DFT results

Q: What does r2SCAN with a full core hole give for an O atom (neighbours Ga at 1.87 Å (which has 4 O), Zn at 1.90 Å (3 O), Zn at 1.99 Å (4 O), In at 2.36 Å (5 O); 2.94 Å from the defect) at an O vacancy (charge +2; the missing O was bonded to 1 Ga and 2 Zn; nearest metals Zn at 2.6 Å, Zn at 2.8 Å, Zn at 2.9 Å, Ga at 2.9 Å and Ga at 3.5 Å) in a-InGaZnO4 (remark: such values missed their lab check; a learned potential made the glass)?
A: The ΔE_onset (O K-edge XAS, relative to the same atom without the defect) is 0.23 eV and the O K-edge absorption centroid shift relative to the same atom without the defect is 0.00 eV.

Task: estimate the LAK with a full core hole on r2SCAN geometries result for an O atom (neighbours Zn at 2.05 Å (which has 4 O), In at 2.14 Å (5 O), In at 2.17 Å (6 O), In at 2.27 Å (5 O); 2.54 Å from the defect) at an O vacancy (charge 0; the missing O was bonded to 3 In and 1 Zn; nearest metals In at 1.7 Å, In at 2.1 Å, Zn at 2.4 Å, In at 2.7 Å and Zn at 3.1 Å) in amorphous In-Ga-Zn-O (In:Ga:Zn = 4:2:3) (remark: such values missed their lab check; a learned potential made the glass; it may ionize in a larger cell).
Answer: ΔE_onset (O K-edge XAS, relative to the same atom without the defect) -0.24 eV and O K-edge absorption centroid shift relative to the same atom without the defect 0.13 eV

Q: What does r2SCAN with a full core hole give for an O atom (neighbours Zn at 1.98 Å (which has 5 O), In at 2.13 Å (4 O), In at 2.16 Å (6 O), In at 2.22 Å (6 O); 2.96 Å from the defect) at an O vacancy (charge 0; the missing O was bonded to 2 In, 1 Ga and 1 Zn; nearest metals Ga at 1.3 Å, In at 2.0 Å, In at 2.4 Å, Zn at 2.5 Å and In at 3.5 Å) in amorphous In-Ga-Zn-O (In:Ga:Zn = 4:1:1) (remark: such values missed their lab check; a learned potential made the glass)?
A: The ΔE_onset (O K-edge XAS, relative to the same atom without the defect) is -0.57 eV and the O K-edge absorption centroid shift relative to the same atom without the defect is 0.18 eV.

Task: estimate the r2SCAN with half a core hole result for an O atom (neighbours In at 2.07 Å (which has 5 O), In at 2.12 Å (6 O), In at 2.23 Å (5 O), In at 2.28 Å (5 O); 2.43 Å from the defect) at an O vacancy (charge +2; the missing O was bonded to 3 In; nearest metals In at 2.1 Å, In at 2.4 Å, In at 2.5 Å, Ga at 3.1 Å and Zn at 3.5 Å) in amorphous In-Ga-Zn-O (In:Ga:Zn = 5:1:3) (remark: such values missed their lab check; a learned potential made the glass).
Answer: ΔE_onset (O K-edge XAS, relative to the same atom without the defect) -0.10 eV and O K-edge absorption centroid shift relative to the same atom without the defect 0.42 eV

Task: estimate the LAK with a full core hole on r2SCAN geometries result for an O atom (neighbours Zn at 1.97 Å (which has 3 O), In at 2.12 Å (5 O), In at 2.23 Å (5 O), In at 2.27 Å (6 O); 2.7 Å from the defect) at an O vacancy (charge +2; the missing O was bonded to 2 In and 2 Zn; nearest metals Zn at 2.3 Å, In at 2.5 Å, In at 2.7 Å, Zn at 3.1 Å and Zn at 3.2 Å) in amorphous indium zinc oxide with an atomic In:Zn ratio of 1:1 (remark: such values missed their lab check; a learned potential made the glass).
Answer: ΔE_onset (O K-edge XAS, relative to the same atom without the defect) -0.19 eV and O K-edge absorption centroid shift relative to the same atom without the defect 0.00 eV

Q: What does LAK with a full core hole on r2SCAN geometries give for an O atom (neighbours In at 2.01 Å (which has 5 O), In at 2.06 Å (5 O), In at 2.12 Å (6 O); 2.94 Å from the defect) at an O vacancy (charge +2; the missing O was bonded to 4 In; nearest metals In at 2.5 Å, In at 2.6 Å, In at 2.6 Å, In at 2.8 Å and In at 3.3 Å) in a-In2O3 (remark: such values missed their lab check; a learned potential made the glass)?
A: The ΔE_onset (O K-edge XAS, relative to the same atom without the defect) is -0.16 eV and the O K-edge absorption centroid shift relative to the same atom without the defect is 0.30 eV.

Task: estimate the r2SCAN with half a core hole result for the O atom (of those within 4 Å) whose 1s level changes most at an O vacancy (charge 0) in amorphous In-Ga-Zn-O (In:Ga:Zn = 2:1:2) (remark: such values missed their lab check; a learned potential made the glass; some sites may ionize in a larger cell).
Answer: average defect-induced shift in the oxygen K-edge absorption onset over 16 sites, each referenced to the same atom without the defect -0.37 eV, displacement of the oxygen K-edge absorption threshold energy from the same atom's defect-free value, minimum over 16 sites -1.46 eV, shift of the O K-edge absorption threshold with respect to the same atom in the absence of the defect, maximum across 16 sites 0.42 eV, 1σ spread in the O K-edge onset shift across 16 sites 0.43 eV, O K-edge onset shift relative to the same atom without the defect, averaged over the 4 sites bonded to 2 Ga and 1 Zn -0.35 eV and O K-edge onset shift relative to the same atom without the defect, averaged over the 4 sites bonded to 2 In and 2 Zn -0.10 eV

Q: What does r2SCAN with half a core hole give for an O atom (of a hydroxyl; neighbours Ga at 2.12 Å (which has 6 O), In at 2.18 Å (6 O), In at 2.33 Å (6 O); H at 0.978 Å; 0.98 Å from the defect) at interstitial H (charge +1; as a hydroxyl; nearest metals In at 2.6 Å, In at 2.8 Å, Ga at 2.8 Å, In at 2.9 Å and Ga at 3.1 Å) in amorphous In-Ga-Zn-O (In:Ga:Zn = 2:1:1) (remark: such values missed their lab check; a learned potential made the glass)?
A: The ΔE_onset (O K-edge XAS, relative to the same atom without the defect) is 2.30 eV and the O K-edge absorption centroid shift relative to the same atom without the defect is 1.26 eV.

Task: estimate the LAK with a full core hole on r2SCAN geometries result for an O atom (neighbours Zn at 1.99 Å (which has 4 O), In at 2.06 Å (4 O), In at 2.18 Å (5 O), In at 2.44 Å (5 O); 2.7 Å from the defect) at an O vacancy (charge 0; the missing O was bonded to 2 In and 1 Zn; nearest metals Zn at 1.6 Å, In at 1.9 Å, In at 2.3 Å, Zn at 2.7 Å and Zn at 3.1 Å) in amorphous In-Zn oxide (In:Zn = 1:3) (remark: such values missed their lab check; a learned potential made the glass; it may ionize in a larger cell).
Answer: ΔE_onset (O K-edge XAS, relative to the same atom without the defect) -0.51 eV and O K-edge absorption centroid shift relative to the same atom without the defect -0.05 eV

Task: estimate the r2SCAN with half a core hole result for an O atom (of a hydroxyl; neighbours In at 2.22 Å (which has 6 O), In at 2.26 Å (6 O), In at 2.60 Å (7 O); H at 0.975 Å; 0.97 Å from the defect) at interstitial H (charge +1; as a hydroxyl; nearest metals In at 2.6 Å, In at 2.7 Å, In at 2.8 Å, Ga at 2.9 Å and In at 3.5 Å) in amorphous indium gallium oxide with an atomic In:Ga ratio of 3:1 (remark: such values missed their lab check; a learned potential made the glass).
Answer: ΔE_onset (O K-edge XAS, relative to the same atom without the defect) 2.03 eV and O K-edge absorption centroid shift relative to the same atom without the defect 1.29 eV

Q: What does r2SCAN with a full core hole give for an O atom (of a hydroxyl; neighbours Zn at 1.99 Å (which has 4 O), Zn at 2.03 Å (4 O), Zn at 2.09 Å (4 O); H at 0.967 Å; 0.97 Å from the defect) at interstitial H (charge +1; as a hydroxyl; nearest metals Zn at 2.5 Å, Zn at 2.5 Å, Zn at 2.5 Å, Ga at 3.2 Å and Ga at 3.2 Å) in amorphous In-Ga-Zn oxide (In:Ga:Zn = 1:2:1) (remark: such values missed their lab check; a learned potential made the glass)?
A: The ΔE_onset (O K-edge XAS, relative to the same atom without the defect) is 1.09 eV and the O K-edge absorption centroid shift relative to the same atom without the defect is 0.59 eV.

Q: What does r2SCAN with half a core hole give for an O atom (of a hydroxyl; neighbours In at 2.15 Å (which has 6 O), In at 2.19 Å (6 O), In at 2.37 Å (5 O); H at 0.971 Å; 0.97 Å from the defect) at interstitial H (charge +1; as a hydroxyl; nearest metals In at 2.6 Å, In at 2.6 Å, In at 2.7 Å, In at 2.8 Å and Zn at 3.5 Å) in amorphous In-Ga-Zn oxide (In:Ga:Zn = 5:1:6) (remark: such values missed their lab check; a learned potential made the glass; includes a lasting rearrangement of the glass)?
A: The ΔE_onset (O K-edge XAS, relative to the same atom without the defect) is 2.55 eV and the O K-edge absorption centroid shift relative to the same atom without the defect is 1.92 eV.

Task: estimate the r2SCAN with half a core hole result for an O atom (neighbours Zn at 1.83 Å (which has 3 O), Ga at 1.85 Å (4 O), Zn at 1.95 Å (5 O); 3.48 Å from the defect) at an O vacancy (charge +2; the missing O was bonded to 1 Ga and 2 Zn; nearest metals Zn at 2.4 Å, Zn at 2.5 Å, Ga at 3.0 Å, Zn at 3.6 Å and Zn at 3.6 Å) in amorphous In-Ga-Zn-O (In:Ga:Zn = 1:1:2) (remark: such values missed their lab check; a learned potential made the glass).
Answer: ΔE_onset (O K-edge XAS, relative to the same atom without the defect) -0.55 eV and O K-edge absorption centroid shift relative to the same atom without the defect 0.14 eV

Q: What does r2SCAN with a full core hole give for an O atom (neighbours Ga at 2.02 Å (which has 5 O), In at 2.17 Å (5 O), In at 2.19 Å (6 O), Ga at 2.27 Å (4 O); 2.37 Å from the defect) at an O vacancy (charge 0; the missing O was bonded to 3 In and 1 Ga; nearest metals Ga at 1.8 Å, In at 1.8 Å, In at 2.2 Å, In at 2.5 Å and Ga at 3.3 Å) in amorphous indium gallium oxide with an atomic In:Ga ratio of 1:1 (remark: such values missed their lab check; a learned potential made the glass)?
A: The ΔE_onset (O K-edge XAS, relative to the same atom without the defect) is -0.52 eV and the O K-edge absorption centroid shift relative to the same atom without the defect is -0.15 eV.

Q: What does r2SCAN with a full core hole give for an O atom (neighbours Ga at 1.90 Å (which has 4 O), Zn at 1.94 Å (4 O), Zn at 1.98 Å (3 O), Zn at 2.05 Å (3 O); 3.17 Å from the defect) at an O vacancy (charge 0; the missing O was bonded to 4 Zn; nearest metals Zn at 1.5 Å, Zn at 1.8 Å, Zn at 1.9 Å, Zn at 3.2 Å and Zn at 3.3 Å) in amorphous In-Ga-Zn-O (In:Ga:Zn = 1:1:4) (remark: such values missed their lab check; a learned potential made the glass)?
A: The ΔE_onset (O K-edge XAS, relative to the same atom without the defect) is -0.37 eV and the O K-edge absorption centroid shift relative to the same atom without the defect is -0.05 eV.

Q: What does LAK with a full core hole on r2SCAN geometries give for an O atom (neighbours Ga at 1.89 Å (which has 5 O), Ga at 1.90 Å (4 O), Ga at 1.93 Å (4 O); 3.84 Å from the defect) at an O vacancy (charge +2; the missing O was bonded to 3 Ga; nearest metals Ga at 1.7 Å, Ga at 2.0 Å, Ga at 2.0 Å, Ga at 3.0 Å and Ga at 3.5 Å) in a-Ga2O3 (remark: such values missed their lab check; a learned potential made the glass; includes a lasting rearrangement of the glass)?
A: The ΔE_onset (O K-edge XAS, relative to the same atom without the defect) is 0.34 eV and the O K-edge absorption centroid shift relative to the same atom without the defect is -0.47 eV.

Q: What does r2SCAN with a full core hole give for an O atom (neighbours Ga at 1.85 Å (which has 3 O), Zn at 1.99 Å (4 O), In at 2.17 Å (5 O); 2.41 Å from the defect) at an O vacancy (charge 0; the missing O was bonded to 1 In, 2 Ga and 1 Zn; nearest metals Ga at 1.7 Å, Ga at 1.7 Å, Zn at 1.8 Å, In at 2.7 Å and Ga at 3.2 Å) in amorphous In-Ga-Zn-O (In:Ga:Zn = 1:3:6) (remark: such values missed their lab check; a learned potential made the glass)?
A: The ΔE_onset (O K-edge XAS, relative to the same atom without the defect) is -0.28 eV and the O K-edge absorption centroid shift relative to the same atom without the defect is -0.14 eV.

Q: What does LAK with a full core hole on r2SCAN geometries give for an O atom (neighbours Ga at 1.92 Å (which has 4 O), Ga at 1.93 Å (4 O), In at 2.14 Å (5 O); 2.51 Å from the defect) at an O vacancy (charge +2; the missing O was bonded to 1 In and 3 Ga; nearest metals Ga at 2.2 Å, In at 2.3 Å, Ga at 2.5 Å, Ga at 2.6 Å and Ga at 3.0 Å) in amorphous In-Ga-Zn-O (In:Ga:Zn = 1:3:2) (remark: such values missed their lab check; a learned potential made the glass)?
A: The ΔE_onset (O K-edge XAS, relative to the same atom without the defect) is -0.37 eV and the O K-edge absorption centroid shift relative to the same atom without the defect is 0.07 eV.